{"compound": "CoNi₂Zn", "space_group": "P4/mmm, tetragonal", "system": "(110) face, 3.6 Å film", "method": "DFT-r2SCAN", "magnetization M [Bohr magnetons per atom]": 0.72}
{"compound": "Y₄Co₄Ga", "space_group": "C2/m, monoclinic", "system": "(010) face, 6.0 Å film", "method": "DFT-HSE06", "magnetization M [Bohr magnetons per atom]": 0.49}
{"compound": "Co₂NiAl", "space_group": "I-4m2, tetragonal", "system": "(100) face, 3.6 Å film", "method": "DFT-HSE06", "magnetization M [Bohr magnetons per atom]": 1.16}
{"compound": "Li₃SbNi₂O₆", "space_group": "C2/m, monoclinic", "system": "(010) face, 4.5 Å film", "method": "DFT-r2SCAN", "magnetization M [Bohr magnetons per atom]": 0.33}
{"compound": "MoRu₆", "system": "slab model of the (001) surface, about 12 Å thick ({210} on the underlying cubic axes), with Fe for the outermost Ru", "method": "DFT (LDA)", "magnetization M [Bohr magnetons per atom]": 0.30}
{"compound": "CaMnFeGe₂", "space_group": "I-4m2, tetragonal", "method": "DFT-r2SCAN", "magnetization M [Bohr magnetons per atom]": 0.81}
{"compound": "Mn₂CoNi₃Au₂N", "space_group": "Fmm2, orthorhombic", "method": "DFT (LDA)", "magnetization M [Bohr magnetons per atom]": 0.88}
{"compound": "Ag₂Fe₂Rh₈Al₃Ga", "space_group": "I4/mmm, tetragonal", "method": "MS1", "magnetization M [Bohr magnetons per atom]": 0.59}
{"compound": "MoFe2Al", "space_group": "Fm-3m", "system": "(110) surface, 10.2 Å film", "method": "MGGAC", "remark": "not the ground state; doubtful", "magnetization M [Bohr magnetons per atom]": 0.90}
{"compound": "TiVCoAl", "system": "slab model of the (110) surface, about 8 Å thick, with Ga for the outermost Al", "method": "BEEF-vdW", "magnetization M [Bohr magnetons per atom]": 0.70}
{"compound": "RbGdO₂", "space_group": "R-3m, rhombohedral", "method": "DFT-HSE06", "magnetization M [Bohr magnetons per atom]": 1.75}
{"compound": "BaFeRhAs2", "space_group": "I-4m2", "system": "(100) surface, 6.0 Å film", "method": "r2SCAN+rVV10", "magnetization M [Bohr magnetons per atom]": 0.49}
{"compound": "ZrCo₄P₂", "space_group": "P4₂/mnm, tetragonal", "method": "DFT-PBEsol", "magnetization M [Bohr magnetons per atom]": 0.14}
{"compound": "BaFeNiP2O8", "space_group": "R3", "method": "GAM", "magnetization M [Bohr magnetons per atom]": 0.46}
{"compound": "Fe2NiAs", "space_group": "I-4", "system": "(100) surface, 9.1 Å film", "method": "DFT-r2SCAN", "magnetization M [Bohr magnetons per atom]": 1.41}
{"compound": "W₄B₃", "system": "slab model of the (010) surface, about 8 Å thick, with Cr for the outermost W", "method": "DFT-PBEsol", "magnetization M [Bohr magnetons per atom]": 0.37}
{"compound": "Fe₂Pd₆Cu", "space_group": "Fmmm, orthorhombic", "system": "(010) face, 10.9 Å film", "method": "DFT-PBEsol", "magnetization M [Bohr magnetons per atom]": 0.93}
{"compound": "MnReAu₂Ga₄", "space_group": "C2/m, monoclinic", "method": "DFT-r2SCAN", "magnetization M [Bohr magnetons per atom]": 0.46}
{"compound": "Fe3PdNi6", "space_group": "P21/m", "system": "(001) surface, 8.2 Å film", "method": "DFT-HSE06", "magnetization M [Bohr magnetons per atom]": 1.52}
{"compound": "La₃Fe₂B₂N₃", "space_group": "I4/mmm, tetragonal", "system": "(100) face, 3.6 Å film", "method": "DFT-HSE06", "magnetization M [Bohr magnetons per atom]": 0.65}
{"compound": "RhPtNi₂", "space_group": "I-4m2, tetragonal", "method": "DFT-PBEsol", "magnetization M [Bohr magnetons per atom]": 0.35}
{"compound": "CoNiCu₂", "space_group": "R3m, rhombohedral", "system": "(11-20) face, 5.0 Å film", "method": "DFT-r2SCAN", "magnetization M [Bohr magnetons per atom]": 0.67}
{"compound": "Ru₄Co", "system": "slab model of the (0001) surface, about 11 Å thick ({111} on the underlying cubic axes), with Ir for the outermost Ru", "method": "HISS", "magnetization M [Bohr magnetons per atom]": 0.86}
{"compound": "Fe₅Co₆Al", "system": "slab model of the (001) surface, about 12 Å thick ({110} on the underlying cubic axes)", "method": "DFT-r2SCAN", "magnetization M [Bohr magnetons per atom]": 2.00}